With r2SCAN+rVV10, we obtain for the reaction O-SbI2* + H2O → O-SbI(OH)* + HI (co-reactant's ligand exchange; following O-H* + SbI3 → O-SbI2* + HI; the grafted Sb is bonded to one O of the surface) on α-cristobalite SiO2(101) with single silanols (one OH per surface Si) at 4.9 per nm² (1.63 nm² cell) (remark: this method missed its lab check on barriers; a lower path may exist) an activation barrier (from the adsorbed state) of 1.10 eV, a transition-state energy (relative to the separated reactants) of 0.36 eV, a reverse barrier (from the adsorbed products) of 0.05 eV and an overall barrier (largest rise from any state to a later one, desorption included) of 1.34 eV.

Calculations on the etch step (*Ge)2(*GeH)Ge(OH) + HCl(g) → (*Ge)(*GeH)GeCl(OH) + *GeH (HCl breaking the Ge-Ge back bond) on (2×1)-reconstructed Ge(100) surface with one OH/H pair on every dimer and all OH on the same side of the row (at the Ge that starts bonded to O at 1.80, Ge at 2.44, Ge at 2.45 and Ge at 2.52 Å, whose 2.45 Å bond breaks, 1.28 nm² cell) with r2SCAN+rVV10 (remark: this method missed its lab check on barriers; a higher saddle may lie on the way; a lower path may exist; a proton is already shared or passed in the adsorbed state; the saddle covers only a later part of the step) yield an activation barrier (from the adsorbed state) of 2.18 eV.